Simulation summary

* GaMgBa in P4/nmm: LDA density of states within about 0.4 eV of the Fermi energy 0.729 states/eV per atom
* In3La10Sb3 in P-62m, neutral In on the La site (14-fold site), supercell size: 32 atoms: HSE06 density of states within about 0.4 eV of the Fermi energy 0.808 states/eV per atom
* Ir4Co2Ru3 in Immm: r2SCAN density of states within about 0.4 eV of the Fermi energy 0.985 states/eV per atom
* Sn2In7 in P-31m, Sb substituting for Sn, site fraction 1/6: r²SCAN+SOC density of states within about 0.4 eV of the Fermi energy 0.466 states/eV per atom
* Zn6Pt3Ba2 in P31m, neutral Zn self-interstitial, supercell size: 33 atoms: PBEsol density of states within about 0.4 eV of the Fermi energy 0.383 states/eV per atom
* Ga4N3As in Pmn21, neutral Ga vacancy defect (site 1 of 4), supercell size: 32 atoms: HSE06 density of states within about 0.4 eV of the Fermi energy 0.186 states/eV per atom
* Al3Cu8Ru in P3m1, neutral Cu vacancy defect (site 6 of 8), supercell size: 36 atoms: r²SCAN+SOC density of states within about 0.4 eV of the Fermi energy 0.365 states/eV per atom
* L12 titanium trialuminide, Zn substituting for Al, site fraction 1/24: BLYP density of states within about 0.4 eV of the Fermi energy 0.532 states/eV per atom